Calculated properties

| crystal | symmetry | case | functional | result |
|---|---|---|---|---|
| Sr2MnSn2O8 | C2/m | (110) surface | r²SCAN+rVV10 | surface energy 1.2 J/m2 |
| CuHf4Ge4 | C2/m | - | r2SCAN | volume 17 Å³/atom |
| CdAgBr3(10-1) slab | P21 | - | r²SCAN+D4 | surface energy 0.2 J/m2 |
| Ga3AlN4 | Pm | Ca on Al's site | the study of a defect (r²SCAN, against HSE06's band edges, with one trapped carrier's self-interaction removed) | defect's formation energy in mid-gap, under the growth that favours it 2.29 eV |
| NiLaGe2 | Cmcm | - | r²SCAN+rVV10 | bulk modulus 105 GPa |
| Ti2V2Ru | I4/mmm | (110) surface | r2SCAN | surface energy 2.4 J/m2 |
| InSc2Se4 | Cmcm | - | r2SCAN | formation energy -1.5 eV/atom |
| Zn12Ge5SiO24(1-10) slab | P1 | - | r2SCAN | surface energy 1.1 J/m2 |
| ZnTi3B4 | Pmmm | - | r2SCAN | bulk modulus 201 GPa |
| W3Nb2Ta4(001) slab | I4/mmm | - | r2SCAN | surface energy 2.6 J/m2 |
| In2SiS3 | P-1 | - | r²SCAN+rVV10 | bulk modulus 19 GPa |
| Pt2Ca3Ge3 | Cmcm | - | r2SCAN | bulk modulus 76 GPa |